First-principles data

When TiRuRhIn(110) [F-43m] (thickness t = 4.4 Å) is calculated with HISS, the density of electronic states g(E) within roughly 0.2 eV on either side of the Fermi level is 0.309 states/eV per atom.
We ran GGA-PBEsol on UPTe(100) [I4/mmm] (thickness t = 8.0 Å) and found that its density of electronic states g(E) within roughly 0.2 eV on either side of the Fermi level is 1.679 states/eV per atom, its spin polarization near the Fermi level is 62.76 % and its highest spin moment of any atom is 1.452 Bohr magnetons.